DFT results

crystal; space group; system; functional; work function [eV]
NiIn5; Pmma; (011) surface plane, nonmagnetic calculation; r2SCAN; 3.9
Y2Ir2Ge; C2/c; (11-1) surface plane; r2SCAN; 3.3
Ti3InO; Pm-3m; (221) surface plane; r2SCAN; 3.9
Hf2CoIn; Fm-3m; (210) surface plane; r2SCAN; 4.1
Ti3MoGa2; P-3m1; (0001) surface; r2SCAN; 3.5
InSbSe2; R-3m; (10-14) surface plane; r2SCAN+rVV10; 4.0
Fe5Ge; P4/mmm; (001) surface plane; r2SCAN; 5.0
MnFe7; I4/mmm; (101) surface plane; r2SCAN; 3.9
CaPtGe2; Immm; (001) surface plane; r2SCAN; 3.5
CrGa4; Im-3m; (321) surface plane, nonmagnetic calculation; r2SCAN; 4.3
La2CuAu2; C2/m; (31-3) surface plane; r2SCAN; 3.0
Ni4Au2Si7; C2/m; (100) surface, no spin; r2SCAN; 4.9